* rhombohedral O12Sc6W (space group R-3), +3.6% shear deformation between [1-100] and [0001]: SevenNet-0 (machine-learned potential) (remark: without LO-TO splitting) top optical phonon 781 cm⁻¹